Calculated properties

r2SCAN+rVV10 gives the reaction Se-Se + HBr → Se-Br + H-Se of one molecule with one Se-Se bond in non-crystalline GeSe₂ (at one 2.34 Å bond picked as typical, with the attacked Se bonded to 1 Se and 1 Ge, and the leaving Se to 1 Se and 1 Ge at an angle of 102° to the bond, with the molecule beside it, before it reacts) (remark: a learned potential made the glass) an attacked selenium to leaving selenium distance of 2.34 Å, a d(Se–Br) between the attacked atom and the Br from the molecule of 4.98 Å, a distance between the Br of the molecule and the transferred H of 1.48 Å and an interatomic distance between the departing Se and the migrating H of 4.98 Å.
transition-state theory on r2SCAN+rVV10 gives the reaction Si-Si + H2 → Si-H + H-Si of one molecule with one Si-Si bond in silicon-rich amorphous SiN:H containing 13 at.% hydrogen (modeled as Si₅₂N₅₆H₁₆) (at one 2.26 Å bond picked for a low transition state, with the attacked Si bonded to 3 N and 1 Si, and the leaving Si to 3 N and 1 Si at angles of 96°, 109° and 122° to the bond) (remark: not checked against measurements; the glass is a bond-switching model; a higher saddle may lie on the way; no tunnelling or back reaction) a log10 of the attempt frequency in s⁻¹ at 900 °C, including the zero-point energy factor of 9.6.
optB88-vdW//rev-vdW-DF2 predicts that BH₂OC(CH₃)(CHC(CH₃)(O))(a) → BHOC(CH₃)(CHC(CH₃)(O))(a) + H(a) on molybdenum(110) (remark: the same calculation in rev-vdW-DF2 missed its lab check; a lower, chelated state may have been missed) has an ETS − EIS, with the adsorbed reactant as initial state of 0.31 eV.
r2SCAN + T-matrix and Boltzmann transport predicts that indium-site bismuth in bixbyite indium oxide in Ia3̄ (C2-symmetric In site, charge +2, no free-carrier scattering, 1e20 defects/cm³) (remark: this method missed its lab check on dopants that give free carriers; the defect's scattering is probably a little low) has a lattice thermal conductivity κL at 300 K for a boundary mean free path of 20 nm of 3.54 W/(m K), a lattice thermal conductivity κL at 300 K for a boundary mean free path of 100 nm of 5.84 W/(m K) and a lattice thermal conductivity κL at 300 K for a boundary mean free path of 1000 nm of 9.79 W/(m K).